| crystal | space group | case | theory | nearest-neighbour H–Al distance, charge state +2 [Å] | magnitude of the H displacement from its lattice site for defect charge +2 [Å] | nearest-neighbour H–Al distance, charge state 0 [Å] | magnitude of the H displacement from its lattice site for defect charge 0 [Å] |
|---|---|---|---|---|---|---|---|
| ordered AlSb0.5As0.5 | P-4m2 | H replacing Sb, atomically ordered alloy | hybrid DFT (HSE06) | 1.89 | 1.22 | 1.86 | 1.41 |